Computed values

Task: estimate the HSE06 result for the antimony–silicon complex (Sb(Si)–Si(i)) in Si (remark: Sb_Si–Si_i(+1) is lower with its parts further apart).
Answer: Eb (Sb(Si)^+ + Si(i)^0 -> (Sb(Si)-Si(i))^+, > 0 is attractive) -0.02 eV

Task: estimate the r2SCAN result for a (010) slab of In2Ti2O7 in C2/m (top layer In, then 2 O).
Answer: theoretical surface band gap 3.39 eV